{"compound": "Pt2Si", "space_group": "I4/mmm, tetragonal", "method": "r²SCAN", "lattice parameter a [Å]": 3.942, "length of lattice vector c [Å]": 5.964, "measured": "a = 3.933, c = 5.91 Å (α, ZrH2 type, at 34 at.% Si)"}
{"compound": "Sc2ZrN2", "space_group": "R-3m, rhombohedral", "system": "Hf_Sc, 1-in-14 replacement", "method": "r2SCAN+SOC", "DOS near EF (about ±0.4 eV) [states/eV per atom]": 0.515}
{"compound": "ordered In0.75Ga0.25Te0.5Se0.5", "space_group": "Pm, monoclinic", "method": "HSE06+D3", "remark": "doubtful: the cell may not be fully relaxed", "calculated lowest direct bandgap [eV]": 1.047}
{"compound": "Y2PdIn8", "space_group": "P4/mmm", "system": "Sn substituting for In (site 1 of 3), 1 in 24", "method": "r²SCAN", "lattice parameter a [Å]": 4.673, "length of lattice vector c [Å]": 11.99, "average distance from the impurity site to the 12 nearest atoms [Å]": 3.281, "lattice volume change on a per-atom basis [%]": 0.181}
{"compound": "MgY2Au", "system": "(110) surface slab, ~8 Å thick, outermost Au replaced by Cu", "method": "PBEsol", "avg. NN distance rNN [Å]": 2.993, "height difference Δz between the highest and lowest atoms [Å]": 5.233, "separation between a replacement atom and the closest atom in the rest of the thin film [Å]": 2.845}
{"compound": "CaMgCu", "space_group": "Pbcm", "system": "(100) surface, 17.1 Å film", "method": "LDA", "DOS near EF (about ±0.2 eV) [states/eV per atom]": 0.606}
{"compound": "In2Ga3AlSb6", "space_group": "Pm, monoclinic", "system": "neutral Al_Ga (site 3 of 3), supercell size: 24 atoms, reference: pure elements", "method": "r²SCAN", "E_form [eV]": -0.09}
{"compound": "YZrBi", "space_group": "I4/mmm, tetragonal", "system": "(100) surface, d_slab = 4.3 Å", "method": "r²SCAN", "DOS near EF (about ±0.2 eV) [states/eV per atom]": 1.592}